Computed values

Task: estimate the DFT-PBEsol result for orthorhombic K$_{2}$MgH$_{3}$F (space group Immm, no. 71).
Answer: K$_{0}$ 28 GPa